Simulation summary

Calculations on an isolated slab with 6 metal-atom layers built from bulk antipolar Pbca HfO2 in the (100) orientation (Miller indices referred to a 10.0 × 5.2 × 5.0 Å cell, 1 HF adsorbed per 26 Å² surface cell on each side) with HSE06 on r2SCAN+rVV10 geometries (remark: not checked against measurements; the bare film is only metastable) yield an energy of adsorption on the initially bare film, per HF (negative when energetically favoured) of -2.308 eV.